1. Au3Ga3Se4Te2, free-standing 2D crystal: DFT-PBE (remark: doubtful) vacuum work function 5.36 eV
2. GeSSe, free-standing 2D crystal: DFT-PBEsol vacuum work function 5.68 eV
3. HgGaSSe, free-standing 2D crystal, in-plane εxx = εyy = +2%: DFT-r2SCAN (remark: doubtful) vacuum work function 6.32 eV
4. tantalum disulphide (TaS2), free-standing 2D crystal: DFT-r2SCAN vacuum work function 5.09 eV
5. HfTi2Se6, free-standing 2D crystal, uniaxially strained in-plane by +2.4%, normal to a shortest lattice vector, remaining dimensions unchanged: DFT-PBEsol vacuum work function 5.29 eV
6. Hf3SnSe2S6, free-standing 2D crystal, in-plane εxx = εyy = +0.75%: DFT-PBE vacuum work function 6.33 eV
7. TiSnSSe3, free-standing 2D crystal, uniaxially strained by +3% along a shortest lattice vector: DFT (LDA) vacuum work function 5.93 eV
8. MgCu2O3, free-standing 2D crystal: PBE+D3(BJ) (remark: doubtful) vacuum work function 4.21 eV
9. YCI, free-standing 2D crystal, uniaxially strained by +2.25% along a shortest lattice vector: DFT (LDA) vacuum work function 4.67 eV
10. titanium(IV) selenide (TiSe2), free-standing 2D crystal: DFT-r2SCAN (remark: doubtful) vacuum work function 5.42 eV
11. NbW2S5Se, sheet, +3% uniaxial strain along a shortest lattice vector: rev-vdW-DF2 (remark: doubtful) vacuum work function 5.87 eV
12. TiVP2S6, free-standing 2D crystal, in-plane εxx = εyy = -1.6%: DFT-PBE (remark: doubtful) vacuum work function 4.15 eV
13. iron dibromide (FeBr2), free-standing 2D crystal, in-plane εxx = εyy = +1%: DFT (LDA) vacuum work function 5.27 eV
14. Hg2Ga2SSe3, free-standing 2D crystal, lattice fixed to that of In2Ga2SSe3: PBE+D3(BJ) (remark: doubtful) vacuum work function 5.96 eV
15. HfZrBi2Br2, free-standing 2D crystal, in-plane εxx = εyy = +0.5%: DFT (LDA) vacuum work function 4.47 eV
16. HfSeTe, free-standing 2D crystal, in-plane εxx = εyy = -1%: DFT-PBE vacuum work function 4.78 eV
17. NiBi2Te4, free-standing 2D crystal: DFT-PBEsol vacuum work function 4.36 eV
18. GeSc2Te4, free-standing 2D crystal: DFT-PBEsol (remark: doubtful: the k-mesh, or the interpolation on it, may be too coarse) vacuum work function 5.07 eV
19. SbVN2Cl2, free-standing 2D crystal: DFT-PBE vacuum work function 5.64 eV
20. NbW2S6, free-standing 2D crystal, uniaxially strained by +2.4% along a shortest lattice vector, transverse dimensions unchanged: DFT-PBE vacuum work function 5.86 eV
21. vanadium(III) oxide bromide (VOBr), free-standing 2D crystal: DFT-PBEsol vacuum work function 4.93 eV
22. ZrSnS2Se2, free-standing 2D crystal: vdW-DF-cx vacuum work function 5.97 eV
23. WReTe4, sheet: DFT-PBEsol vacuum work function 4.39 eV
24. VSe2, sheet, on the lattice of VS2: DFT-r2SCAN vacuum work function 5.04 eV
25. TiSnS2Se2, free-standing 2D crystal: DFT-PBE (remark: doubtful) vacuum work function 5.80 eV
26. Mo3SnTe8, free-standing 2D crystal, in-plane εxx = εyy = +2.4%: DFT (LDA) (remark: doubtful) vacuum work function 4.79 eV
27. VSnS2Se2, free-standing 2D crystal: rSCAN (remark: doubtful) vacuum work function 5.70 eV
28. MoZrTaTe6, free-standing 2D crystal: DFT-PBE vacuum work function 4.63 eV
29. tantalum(IV) selenide (TaSe2), free-standing 2D crystal, in-plane uniaxial ε = -1%, ⊥ shortest lattice translation: DFT-PBEsol vacuum work function 5.42 eV
30. TiVO4, sheet: DFT-PBE vacuum work function 6.29 eV
31. NbWSe4, sheet: DFT-PBE vacuum work function 5.33 eV
32. VHfS2Se2, free-standing 2D crystal, uniaxially strained by +1% along a shortest lattice vector: DFT-PBEsol (remark: doubtful) vacuum work function 5.45 eV